Simulation summary

When tetragonal In2TeSe4 (I4/m) is calculated with r2SCAN+rVV10, the volume is 28.5 Å³/atom.
We ran r2SCAN+rVV10 on monoclinic Ca3In2Cl8 (C2/m) and found that its volume is 31.4 Å³/atom.
We ran r²SCAN on triclinic Sc15ZrMo8O48 (P1) and found that its volume is 11.7 Å³/atom.
We ran r²SCAN on orthorhombic Rb3TaO4 (Pnma) and found that its volume is 21.8 Å³/atom.